## the reaction IrCl3* + B* → IrCl2* + BCl* on Ir(111) precovered with 21.3 B per nm², 1.03 nm² cell
rev-vdW-DF2 results
remark: this method missed its lab check on clean surfaces' barriers; the surface itself rearranges; it may split as it lands; the saddle has no imaginary mode on a rigid slab; the layer rearranges into a higher form than its reference, and a lower one may exist; the search may have missed a lower arrangement of the layer; the barrier may be too low, as DFT didn't follow the whole path
activation barrier from the separately adsorbed reactants: 0.38 eV

## surface reaction Ti(CH₃)Cl₃(ads) + SiCl₃(ads) → Ti(CH₃)Cl₂(ads) + SiCl₄(ads) on Si/Ti-terminated Ti₅Si₃(0001)
rev-vdW-DF2 results
remark: this method missed its lab check; the program warned about an electronic state; the path may rise further; only an estimate, as no saddle converged
activation barrier from the separately adsorbed reactants: 3.71 eV